Simulation summary

compound; functional; remark; log10 of the forward rate constant in s⁻¹ (200 °C); log10 of the forward rate constant in s⁻¹ (300 °C); log10 of the forward rate constant in s⁻¹ (400 °C); log10 of the reaction probability per collision from the gas (300 °C)
surface reaction cyclo[CH(SiCl3)CHCHCHCH](ads) → Cp(ads) + SiCl3(ads) on tetragonal MoSi2(112) with Si termination; harmonic transition-state theory on RPBE//rev-vdW-DF2; the saddle is mainly another motion than the bond's breaking; -3.7; -0.6; 1.5; -15.2